First-principles data

DFT-LDA gives Al1 Ga3 In2 N12 Sc4 Y2 (space group C2, monoclinic) (remark: doubtful: it includes the strain energy of another functional's geometry) an YInSc2Al2N6–YInSc2Ga2N6 mixing energy (C2 endmembers as reference) of -2.682 meV/atom.